First-principles data

| compound | space group | method | result |
|---|---|---|---|
| tetragonal Y3ScZn2 | P4/mmm | r²SCAN | wavelength of the dip in reflectivity 660 nm; reflectivity at the dip wavelength 45 % |
| NaCHN4·H2O | Pmma | r²SCAN+rVV10 | stiffness coefficient c11 36.2 GPa; stiffness coefficient c12 14.4 GPa; stiffness coefficient c13 9.7 GPa; stiffness coefficient c22 91.1 GPa; stiffness coefficient c23 31.1 GPa; stiffness coefficient c33 58.8 GPa |
| monoclinic Rb2Tl3InCl6 | C2/m | r²SCAN+rVV10 | per-atom electron population of the occupied Rb(4p) states 6.0; normalized first moment of the occupied Rb 4p projected density of states about the VBM -10.05 eV; per-atom electron population of the occupied Tl(6s) states 1.9; normalized first moment of the occupied Tl 6s projected density of states about the VBM -3.90 eV; per-atom electron population of the occupied Tl(6p) states 0.7; per-atom electron population of the occupied In(5s) states 1.9 |
| tetragonal Ni5Pt3 | P4/mmm | r²SCAN | magnetization M 0.62 μB per atom |
| monoclinic BaTb2Mn2O7 | C2/m | r²SCAN+U | density of electronic states at εF 0.087 per eV per atom |
| monoclinic K2Ba2O3 | C2/m | r²SCAN+rVV10 | V/N 23.8 Å3/atom |
| monoclinic K2CaUTe4 | P2/m | r²SCAN+rVV10 | per-atom electron population of the occupied K(3p) states 6.0; normalized first moment of the occupied K 3p projected density of states about the VBM -13.89 eV; per-atom electron population of the occupied U(6d) states 2.4; per-atom electron population of the occupied U(5f) states 2.9; normalized first moment of the occupied U 5f projected density of states about the VBM -0.65 eV; per-atom electron population of the occupied Te(5s) states 1.7 |
| Sc3Ti | Pmm2 | r²SCAN | calculated VBM–CBM gap 0.00 eV |
| SrMg7Ag5 | Imm2 | r²SCAN | 450 nm reflectance 70 %; 550 nm reflectance 81 %; 633 nm reflectance 86 %; 650 nm reflectance 87 % |
| monoclinic Rb2LaYTe4 | P2/m | r²SCAN+rVV10 | mh* (∥ a) 0.46 m₀; hole effective mass along b 0.52 m₀; hole effective mass mh* normal to the (001) plane 2.6 m₀ |
| CsMgFe2Cl8 | P-1 | HSE | size of the largest magnetic moment inside any iron atomic sphere 3.92 μ_B; size of the largest magnetic moment inside any chlorine atomic sphere 0.18 μ_B |
| orthorhombic FeRuIr4 | Cmc21 | r²SCAN | magnetization M 0.00 μB per atom |